According to DFT (PBEsol), a Na-for-Ni substitution (NaNi) in dinickel boride (I4/mcm) (substituted fraction x = 1/16) has a density of states within about 0.4 eV of the Fermi energy of 0.608 states/eV per atom.
At the HSE06 hybrid DFT level, a Te-for-B substitution (TeB) in CuAl2-type dichromium boride (substituted fraction x = 1/8) shows a density of states within about 0.4 eV of the Fermi energy of 0.453 states/eV per atom.
According to r2SCAN meta-GGA, a neutral Ti vacancy defect (VTi) (next to 6 N) in W4Ti2CN5 (P3m1) (supercell of 48 atoms) has a density of states within about 0.4 eV of the Fermi energy of 0.422 states/eV per atom.
At the HISS level, a neutral native P interstitial (P_i) in Y8As3PS3 (R-3m) (supercell of 30 atoms) shows a density of states within about 0.4 eV of the Fermi energy of 0.277 states/eV per atom.
At the DFT (PBEsol) level, a neutral Ru vacancy defect (VRu) (next to 4 Al, 3 Ta and 1 Ti) in Al3Ru6TaTi2 (P-3m1) (supercell of 36 atoms) shows a density of states within about 0.4 eV of the Fermi energy of 0.649 states/eV per atom.
According to HSE06 hybrid DFT, a neutral Ti vacancy in Hf3NbTi2C6 (C2/m) (24-atom cell) has a density of states within about 0.4 eV of the Fermi energy of 0.250 states/eV per atom.
At the r2SCAN meta-GGA level, HfSeTe (Pm) shows a density of states within about 0.4 eV of the Fermi energy of 0.114 states/eV per atom.
According to r2SCAN meta-GGA, a neutral Y interstitial in Y3Au2Ga (P4/mmm) (24-atom cell) has a density of states within about 0.4 eV of the Fermi energy of 0.551 states/eV per atom.
According to r2SCAN meta-GGA, a neutral Ba vacancy in Ba2Au (I4/mmm) (27-atom cell) has a density of states within about 0.4 eV of the Fermi energy of 0.918 states/eV per atom.
At the r2SCAN meta-GGA level, an In-for-Bi substitution (InBi) (9-fold site) in Bi3La7N2 (I4/mmm) (substituted fraction x = 1/6) shows a density of states within about 0.4 eV of the Fermi energy of 0.730 states/eV per atom.
According to r2SCAN meta-GGA, a Li-for-Cu substitution (LiCu) (next to 4 Al and 4 Cu) in beta1-AlCu3 (with 4.17% lithium) has a density of states within about 0.4 eV of the Fermi energy of 0.265 states/eV per atom.
According to r2SCAN meta-GGA, V4Pd3CaO12 (Im-3) has a density of states within about 0.4 eV of the Fermi energy of 0.420 states/eV per atom, a near-E_F spin polarization of 81.27 % and a largest local magnetic moment (spin contribution) of 0.945 μ_B.
According to WC, an As-for-Ge substitution (AsGe) in ZrYGe (I4/mmm) (substituted fraction x = 1/10) has a density of states within about 0.4 eV of the Fermi energy of 1.018 states/eV per atom.
According to DFT (PBEsol), Rh5CrMg2B2 (P4/mbm) (remark: not the ground state) has a density of states within about 0.4 eV of the Fermi energy of 0.502 states/eV per atom, a near-E_F spin polarization of 47.74 % and a largest local magnetic moment (spin contribution) of 1.820 μ_B.
According to r2SCAN meta-GGA, Pt3CaB (Pm) has a density of states within about 0.4 eV of the Fermi energy of 0.326 states/eV per atom.
According to r2SCAN meta-GGA, a Bi-for-Ru substitution (BiRu) (site 1 of 2) in Ru3Ba4O10 (Cmce) (substituted fraction x = 1/6) has a density of states within about 0.4 eV of the Fermi energy of 0.256 states/eV per atom, a near-E_F spin polarization of -66.27 %, a net μ_spin per cell of 9 μ_B and a largest local magnetic moment (spin contribution) of 1.443 μ_B.
According to HSE06 hybrid DFT, a neutral Pb vacancy defect (VPb) in Pb2PtCaO6 (Cmmm) (supercell of 30 atoms) has a density of states within about 0.4 eV of the Fermi energy of 0.267 states/eV per atom.
According to r2SCAN meta-GGA, ordered ScCu2Al0.5Ga2.5 (Cmmm) has a density of states within about 0.4 eV of the Fermi energy of 0.277 states/eV per atom.
According to r2SCAN meta-GGA, a Zr-for-Ca substitution (ZrCa) in YCaSe2 (P4/mmm) (substituted fraction x = 1/8) has a density of states within about 0.4 eV of the Fermi energy of 0.339 states/eV per atom.
At the DFT (PBEsol) level, Mo substituting for Cr in Ta3W4Cr (P4/mmm) (1 in 4) shows a density of states within about 0.4 eV of the Fermi energy of 0.547 states/eV per atom.
At the HSE06+D3(BJ) level, a neutral Zr vacancy defect (VZr) (site 1 of 2) in ordered Zr0.75Ti0.25Te2 (C2/m) (supercell of 24 atoms) shows a density of states within about 0.4 eV of the Fermi energy of 0.359 states/eV per atom.
At the HSE06 hybrid DFT level, Sn substituting for Si (next to 1 Mo, 5 Pt and 2 Si) in MoPt2Si3 (Pmc21) (1 in 12) shows a density of states within about 0.4 eV of the Fermi energy of 0.154 states/eV per atom.
At the HSE03 level, La4Pd2Ag5 (P-1) shows a density of states within about 0.4 eV of the Fermi energy of 0.604 states/eV per atom.
At the vdW-DF-cx level, a neutral In vacancy in Au3Ag2In (P-6m2) (24-atom cell) (remark: doubtful) shows a density of states within about 0.4 eV of the Fermi energy of 0.331 states/eV per atom.